Simulation summary

formula & case & theory & remark & C_Q (e²qQ/h) of ⁶⁷Zn [MHz] & electric field gradient asymmetry parameter \\
\hline
a-InGaZnO₄ model prepared by cooling at 3 K/ps & Zn atom (bonded to 4 O; 3.41 Å from the defect) at interstitial H (charge -1; as a hydroxyl; nearest metals Ga at 2.4 Å, In at 2.6 Å, Ga at 2.7 Å, Ga at 2.9 Å and Zn at 3.1 Å) & r2SCAN meta-GGA & such values missed their lab check; a learned potential made the glass; metals trap two of the electrons, and in HSE06 such forms are almost never as stable as charge +1 & -22.2 & 0.39 \\